Simulation summary

Within ωB97M-V/SMD//B3LYP-D4, the second transition state in the aqueous cleavage of the Ge-O bond of Ge(OH)3-OSiH3 (a cluster model of SiGe's oxide) by OH⁻ (no further explicit waters, etchant at 1 mol/L, associative path; at this point: Ge-O breaks) is found to have a Ge–O(leaving group) Wiberg bond index of 0.12, an intrinsic atomic orbital partial charge on the central germanium atom of 1.75 e and a net atomic charge of the leaving O from IAO population analysis of -1.12 e.
Within ωB97M-V/SMD//B3LYP-D4, the first transition state in the aqueous cleavage of the Ge-O bond of Ge(GeH3)3-OH (a cluster model of germanium) by water (3 further explicit waters, in pure water, associative path; at this point: Ge-O forms and 2 H transfers) is found to have a Ge–O(leaving group) Wiberg bond index of 0.40, an intrinsic atomic orbital partial charge on the central germanium atom of 0.37 e, a net atomic charge of the leaving O from IAO population analysis of -0.72 e and a Wiberg bond order of the Ge–O bond being formed of 0.23.
the intermediate along the hydrolytic pathway breaking the Ge-O bond of GeH(SiH3)2-OH (cluster model for SiGe) by water in aqueous medium (3 further explicit waters, in pure water, associative path; at this point: adduct) was studied in ωB97M-V/SMD//B3LYP-D4, where its Ge–O(leaving group) Wiberg bond index equals 0.33, its intrinsic atomic orbital partial charge on the central germanium atom equals 0.43 e and its net atomic charge of the leaving O from IAO population analysis equals -0.72 e.
Within ωB97M-V/SMD//B3LYP-D4, the intermediate in the aqueous cleavage of the Ge-O bond of Ge(GeH3)(OH)2-OGeH3 (a cluster model of germanium's native oxide) by acid hydrolysis with H3O⁺ (3 further explicit waters, etchant at 1 mol/L, associative path; at this point: adduct) is found to have a Ge–O(leaving group) Wiberg bond index of 0.48, an intrinsic atomic orbital partial charge on the central germanium atom of 1.30 e and a net atomic charge of the leaving O from IAO population analysis of -0.78 e.
Within ωB97M-V/SMD//B3LYP-D4, the second transition state in the aqueous cleavage of the Ge-O bond of Ge(OH)3-OGe(OH)3 (a cluster model of GeO2) by OH⁻ (no further explicit waters, etchant at 1 mol/L, associative path; at this point: Ge-O breaks) is found to have a Ge–O(leaving group) Wiberg bond index of 0.14, an intrinsic atomic orbital partial charge on the central germanium atom of 1.74 e and a net atomic charge of the leaving O from IAO population analysis of -1.05 e.
the second transition state for Ge–O bond breaking in GeO wet etching by aqueous F⁻ (cluster model Ge(OH)-OGeOH) (3 further explicit waters, etchant at 1 mol/L, associative path; at this point: 2 H transfers) was studied in ωB97M-V/SMD//B3LYP-D4, where its Ge–O(leaving group) Wiberg bond index equals 0.73, its intrinsic atomic orbital partial charge on the central germanium atom equals 0.79 e and its net atomic charge of the leaving O from IAO population analysis equals -0.92 e.
the initial intermediate of aqueous acid hydrolysis with H3O⁺ of the Ge-O bond in Ge(OGeH3)2(OH)-OGeH3, a cluster model for GeO2 (3 further explicit waters, etchant at 1 mol/L, associative path; at this point: adduct) was studied in ωB97M-V/SMD//B3LYP-D4, where its Ge–O(leaving group) Wiberg bond index equals 0.44, its intrinsic atomic orbital partial charge on the central germanium atom equals 1.72 e and its net atomic charge of the leaving O from IAO population analysis equals -0.77 e.